Crystal; Symmetry; System; Theory; Remark; Result
one Cs atom on defect-free freestanding single-layer 1T-HfSe2; -; -; rev-vdW-DF2 on r²SCAN+rVV10 geometries; the same calculation in r2SCAN+rVV10 missed its lab check; E_sheet + E_free atom − E_sheet+atom at the most stable site 2.70 eV
cubic Cu (copper); Fm-3m; Ti_Cu-C_i pair, periodic simulation cell of 108 sites; PBEsol on rescaled r²SCAN geometries; not checked against measurements; binding energy of the lowest-energy configuration found (positive = attractive) 0.773 eV
one Ru atom on free-standing monolayer h-BN with a single B vacancy, at 4% biaxial tension; -; -; HSE06+rVV10 on r²SCAN+rVV10 geometries; the same calculation in r2SCAN+rVV10 missed its lab check; "E_sheet + E_free atom − E_sheet+atom at the most stable site 8.86 eV; energy at the penetration transition state, referenced to the free atom -7.75 eV; most favourable site energy, adatom on the perfect sheet taken as zero -7.70 eV; energy at the through-sheet saddle point with respect to an adatom on the defect-free sheet -6.58 eV"
lone iridium adatom on suspended monolayer 1H-MoS2 with one Mo vacancy and its entire first S coordination shell of six atoms also vacant; -; -; HSE06+rVV10 on r²SCAN+rVV10 geometries; "the same calculation in r2SCAN+rVV10 missed its lab check; the empty opening is metastable"; "E_sheet + E_free atom − E_sheet+atom at the most stable site 7.89 eV; most favourable site energy, adatom on the perfect sheet taken as zero -4.86 eV"
one chromium atom on free-standing monolayer 1H-MoTe2 with oxygen in place of one tellurium of the upper face; -; -; rev-vdW-DF2 on r²SCAN+rVV10 geometries; the same calculation in r2SCAN+rVV10 missed its lab check; "E_sheet + E_free atom − E_sheet+atom at the most stable site 2.01 eV; energy at the penetration transition state, referenced to the free atom -0.42 eV; most favourable site energy, adatom on the perfect sheet taken as zero -0.91 eV; energy at the through-sheet saddle point with respect to an adatom on the defect-free sheet 0.68 eV"
one Mo atom on free-standing monolayer 1H-MoTe2 with one Mo vacancy; -; -; HSE06+rVV10 on r²SCAN+rVV10 geometries; the same calculation in r2SCAN+rVV10 missed its lab check; "E_sheet + E_free atom − E_sheet+atom at the most stable site 10.08 eV; energy at the penetration transition state, referenced to the free atom -3.10 eV; most favourable site energy, adatom on the perfect sheet taken as zero -8.91 eV; energy at the through-sheet saddle point with respect to an adatom on the defect-free sheet -1.93 eV"
lone antimony (Sb) atom on free-standing monolayer hexagonal BN with a single B vacancy whose 3 surrounding atoms are O-substituted; -; -; HSE06+rVV10 on r²SCAN+rVV10 geometries; the same calculation in r2SCAN+rVV10 missed its lab check; "E_sheet + E_free atom − E_sheet+atom at the most stable site 0.19 eV; energy at the penetration transition state, referenced to the free atom 5.13 eV; most favourable site energy, adatom on the perfect sheet taken as zero -0.02 eV; energy at the through-sheet saddle point with respect to an adatom on the defect-free sheet 5.31 eV"
one Na atom on free-standing pristine monolayer h-BN, at 6% biaxial tension; -; -; r²SCAN+rVV10; this method missed its lab check; "E_sheet + E_free atom − E_sheet+atom at the most stable site 0.14 eV; energy at the penetration transition state, referenced to the free atom 6.53 eV; ΔE at the most stable site vs. bulk Na 0.99 eV; saddle-point energy for Na permeation through the sheet, relative to bulk Na 7.67 eV"
cubic Ir (iridium); Fm-3m; Al_Ir-C_i pair, periodic simulation cell of 108 sites; RPBE on rescaled r²SCAN geometries; "not checked against measurements; the interaction reaches far, so further shells and periodic images may matter"; binding energy of the lowest-energy configuration found (positive = attractive) 0.166 eV
one Mo atom on suspended single-layer 1H-TaS2 with two vertically aligned S vacancies, one per face; -; -; rev-vdW-DF2; the same calculation in r2SCAN+rVV10 missed its lab check; "E_sheet + E_free atom − E_sheet+atom at the most stable site 5.66 eV; energy at the penetration transition state, referenced to the free atom -3.40 eV; ΔE at the most stable site vs. bulk Mo 1.10 eV; saddle-point energy for Mo permeation through the sheet, relative to bulk Mo 3.37 eV; most favourable site energy, adatom on the perfect sheet taken as zero -0.64 eV; energy at the through-sheet saddle point with respect to an adatom on the defect-free sheet 1.62 eV"
one Zn atom on free-standing monolayer 1H-MoS2 with a vacancy of one Mo and three of its S neighbours (cut from the upper face); -; -; r²SCAN+rVV10; this method missed its lab check; "E_sheet + E_free atom − E_sheet+atom at the most stable site 1.85 eV; ΔE at the most stable site vs. bulk Zn -0.16 eV; most favourable site energy, adatom on the perfect sheet taken as zero -1.65 eV"
one Cd atom on unsupported monolayer h-BN with a four-atom pore (one N and its three neighbours missing); -; -; r²SCAN+rVV10; this method missed its lab check; "E_sheet + E_free atom − E_sheet+atom at the most stable site 4.25 eV; ΔE at the most stable site vs. bulk Cd -2.92 eV; most favourable site energy, adatom on the perfect sheet taken as zero -4.07 eV"
one Cr atom on free-standing graphene with a four-atom hole (one C and its three neighbours) whose 6 rim atoms each carry one H; -; -; r²SCAN+rVV10; this method missed its lab check; "E_sheet + E_free atom − E_sheet+atom at the most stable site 1.35 eV; ΔE at the most stable site vs. bulk Cr 2.39 eV; most favourable site energy, adatom on the perfect sheet taken as zero -0.94 eV"
isolated Ni atom on defective free-standing ML InSe (one V_Se, upper face); -; -; RPBE on r²SCAN+rVV10 geometries; the same calculation in r2SCAN+rVV10 missed its lab check; "E_sheet + E_free atom − E_sheet+atom at the most stable site 4.31 eV; energy at the penetration transition state, referenced to the free atom -2.19 eV"
one K atom on free-standing pristine monolayer InSe; -; -; RPBE on r²SCAN+rVV10 geometries; "the same calculation in r2SCAN+rVV10 missed its lab check; may not be converged"; "E_sheet + E_free atom − E_sheet+atom at the most stable site 1.28 eV; energy at the penetration transition state, referenced to the free atom 1.64 eV"
lone aluminum atom on a free-standing one-layer 1T-PtSe2 membrane with two Se vacancies, one in each face and as near each other as possible; -; -; HSE06+rVV10 on r²SCAN+rVV10 geometries; the same calculation in r2SCAN+rVV10 missed its lab check; "E_sheet + E_free atom − E_sheet+atom at the most stable site 5.26 eV; energy at the penetration transition state, referenced to the free atom -4.36 eV; most favourable site energy, adatom on the perfect sheet taken as zero -3.44 eV; energy at the through-sheet saddle point with respect to an adatom on the defect-free sheet -2.54 eV"
one potassium atom on free-standing monolayer 1H-WS2 with oxygen in place of one sulfur of the upper face; -; -; r²SCAN+rVV10; this method missed its lab check; "E_sheet + E_free atom − E_sheet+atom at the most stable site 1.92 eV; energy at the penetration transition state, referenced to the free atom 9.16 eV; ΔE at the most stable site vs. bulk K -1.00 eV; saddle-point energy for K permeation through the sheet, relative to bulk K 10.08 eV; most favourable site energy, adatom on the perfect sheet taken as zero -0.44 eV; energy at the through-sheet saddle point with respect to an adatom on the defect-free sheet 10.64 eV"
one Rh atom on suspended single-layer h-BN with a double vacancy; -; -; RPBE on r²SCAN+rVV10 geometries; the same calculation in r2SCAN+rVV10 missed its lab check; "E_sheet + E_free atom − E_sheet+atom at the most stable site 6.88 eV; energy at the penetration transition state, referenced to the free atom -6.08 eV; most favourable site energy, adatom on the perfect sheet taken as zero -6.29 eV; energy at the through-sheet saddle point with respect to an adatom on the defect-free sheet -5.49 eV"
Pb single atom on suspended monolayer h-BN with a single V_N defect; -; -; rev-vdW-DF2 on r²SCAN+rVV10 geometries; the same calculation in r2SCAN+rVV10 missed its lab check; "E_sheet + E_free atom − E_sheet+atom at the most stable site 2.14 eV; energy at the penetration transition state, referenced to the free atom 4.24 eV; most favourable site energy, adatom on the perfect sheet taken as zero -1.65 eV; energy at the through-sheet saddle point with respect to an adatom on the defect-free sheet 4.73 eV"
isolated Bi atom on free-standing monolayer h-BN with a tetravacancy (one N and its 3 neighbours removed) whose 6 rim sites are occupied by O; -; -; RPBE on r²SCAN+rVV10 geometries; the same calculation in r2SCAN+rVV10 missed its lab check; "E_sheet + E_free atom − E_sheet+atom at the most stable site -0.12 eV; energy at the penetration transition state, referenced to the free atom 3.12 eV; most favourable site energy, adatom on the perfect sheet taken as zero 0.00 eV; energy at the through-sheet saddle point with respect to an adatom on the defect-free sheet 3.00 eV"
cubic Rh (metallic rhodium); Fm-3m; Al_Rh-C_i pair, periodic simulation cell of 108 sites; RPBE on rescaled r²SCAN geometries; not checked against measurements; binding energy of the lowest-energy configuration found (positive = attractive) 0.113 eV
one Ni atom on a substrate-free 1T-PtSe2 single layer with an isolated Se vacancy in the upper atomic plane of Se; -; -; r²SCAN+rVV10; this method missed its lab check; "E_sheet + E_free atom − E_sheet+atom at the most stable site 4.67 eV; energy at the penetration transition state, referenced to the free atom -3.43 eV; ΔE at the most stable site vs. bulk Ni 0.18 eV; saddle-point energy for Ni permeation through the sheet, relative to bulk Ni 1.42 eV"
tetragonal CuAl2 (copper dialuminide); I4/mcm; interstitial-interstitial H–N complex, θ phase, 96-site supercell, H–N distance 2.94 Å, no common host neighbours, H coordinated by 2 Al and N by 4 Al; PBEsol on rescaled r²SCAN geometries; not checked against measurements; E_bind (> 0 attractive, < 0 repulsive) 0.098 eV
individual Ir atom on a free-standing 1H-WS2 membrane with a single-atom W vacancy; -; -; RPBE on r²SCAN+rVV10 geometries; the same calculation in r2SCAN+rVV10 missed its lab check; "E_sheet + E_free atom − E_sheet+atom at the most stable site 8.80 eV; most favourable site energy, adatom on the perfect sheet taken as zero -6.74 eV"